Calculated properties

Calculations on an O atom (bonded to 1 Ga and 2 Zn; 3.36 Å from the defect) at interstitial H (charge +1; as a hydroxyl; nearest metals Ga at 2.4 Å, Zn at 2.6 Å, Ga at 3.2 Å, Zn at 3.4 Å and Zn at 3.6 Å) in a-Ga-Zn-O (cation ratio Ga:Zn = 1:1) with r2SCAN (remark: such values missed their lab check; a learned potential made the glass; includes a lasting rearrangement of the glass) yield a quadrupole coupling C_Q of ¹⁷O of 4.39 MHz and a field-gradient asymmetry η of 0.72.